When IrTi2 in I4/mmm, tetragonal is calculated with mTASK, the electronic density of states near the Fermi level (within about 0.2 eV) is 0.361 states/eV per atom and the average Fermi velocity is 5.078 10⁵ m/s.
We ran rMS-RPBEl on the (001) surface of LuO3V perovskite (film 10.3 angstroms in thickness) and found that its electronic density of states near the Fermi level (within about 0.2 eV) is 0.269 states/eV per atom, its spin polarization around the Fermi energy is 100 % and its highest spin moment of any atom is 1.851 μB.
When the (100) surface of Co2PtRh in I-4m2, tetragonal (film 3.7 angstroms in thickness) is calculated with r²SCAN, the electronic density of states near the Fermi level (within about 0.2 eV) is 0.708 states/eV per atom, the spin polarization around the Fermi energy is -49.27 % and the highest spin moment of any atom is 2.218 μB.
We ran HSE06 on AuBaSn3 in I4mm, tetragonal and found that its electronic density of states near the Fermi level (within about 0.2 eV) is 0.215 states/eV per atom.
When a free-standing 2D crystal of Ag2BrCl3 in Pm, monoclinic (3-layer) is calculated with r²SCAN+D4, the electronic density of states near the Fermi level (within about 0.2 eV) is 0.838 states/eV per atom.
We ran PBEsol on the (010) surface of CoHfNbSi2 in C2/m, monoclinic (film 7.6 angstroms in thickness) and found that its electronic density of states near the Fermi level (within about 0.2 eV) is 0.808 states/eV per atom.
We ran r²SCAN+SOC on the (110) surface of MoRhTaTi in F-43m, cubic (film 8.8 angstroms in thickness) and found that its electronic density of states near the Fermi level (within about 0.2 eV) is 0.646 states/eV per atom.
When the (110) surface of Sc2IrPt in P4/mmm (9.1 Å film) is calculated with HSE06 (remark: doubtful), the electronic density of states near the Fermi level (within about 0.2 eV) is 0.532 states/eV per atom.
When the (010) surface of InTi2 in Cmcm, orthorhombic (film 14.4 angstroms in thickness) is calculated with HSE06, the electronic density of states near the Fermi level (within about 0.2 eV) is 0.759 states/eV per atom.
We ran PBEsol on the (100) surface of Ag2CuIn4 in C2/m, monoclinic (film 11.9 angstroms in thickness) and found that its electronic density of states near the Fermi level (within about 0.2 eV) is 0.367 states/eV per atom.
We ran HSE12s on the (10-10) surface of Ca2YGa6 in P6/mmm (12.7 Å film) (remark: doubtful) and found that its electronic density of states near the Fermi level (within about 0.2 eV) is 0.389 states/eV per atom.
We ran HSE06 on the (100) surface of Ca3Zn in Pnma, orthorhombic (film 3.9 angstroms in thickness) and found that its electronic density of states near the Fermi level (within about 0.2 eV) is 0.584 states/eV per atom.